DFT results

r2SCAN+rVV10//rev-vdW-DF2 run on surface reaction H2O* + F* ⟶ HF* + OH* on the Rh(111) slab (remark: the same calculation in rev-vdW-DF2 missed its lab check; a lower minimum lies just before the saddle; the slab's lower magnetic state isn't used; the top lies below the separated reactants or products) finished: activation energy relative to the separately adsorbed reactants = 0.27 eV
r2SCAN+rVV10//rev-vdW-DF2 run on cyclo[CCHCHCHCH]_ad + O_ad → cyclo[CCCHCHCH]_ad + OH_ad on the (111) surface of Mo (remark: the same calculation in rev-vdW-DF2 missed its lab check) finished: activation energy relative to the separately adsorbed reactants = 1.04 eV
rev-vdW-DF2 run on the reaction CH3* + O* → CH2* + OH* on W(110) (remark: this method missed its lab check) finished: activation energy relative to the separately adsorbed reactants = 1.40 eV
rev-vdW-DF2 run on the reaction AlH3F* + RuOF3* → RuHOF3* + AlH2F* on Ru(0001) (remark: this method missed its lab check; the path may rise further; only an estimate, as no saddle converged) finished: activation energy relative to the separately adsorbed reactants = 0.96 eV
rev-vdW-DF2 run on fluorine-assisted abstraction H2O* + F* → HF* + OH* on Ir(111) precovered with 13.6 F per nm², 1.03 nm² cell (remark: this method missed its lab check on clean surfaces' barriers; the barrier may be too low, as DFT didn't follow the whole path) finished: activation energy relative to the separately adsorbed reactants = 0.62 eV
rev-vdW-DF2 run on reaction TiF* + H* → Ti* + HF* on Si/Ti-terminated C54-TiSi2(131) (axes a < b < c) (remark: this method missed its lab check; only an estimate, as no saddle converged) finished: activation energy relative to the separately adsorbed reactants = 1.96 eV